Computed values

According to PBEsol, Ba2AlTaO6 in P4/mmm (+1.8% shear strain between [100] and [001]) has an effective mass of electrons of 0.40 m0.

At the PBEsol level, GeSi5N8 in Pm (+3% biaxial strain in the (001) plane) shows an effective mass of electrons of 0.48 m0.

At the PBEsol level, Al2GaP3 in I-4m2 (under biaxial strain of +1% in the (100) plane) (remark: doubtful) shows an effective mass of electrons of 0.34 m0.

According to SCAN, ordered AlAs0.25Sb0.75 in I-42m (under biaxial strain of -1.2% in the (001) plane) has an effective mass of electrons of 0.32 m0.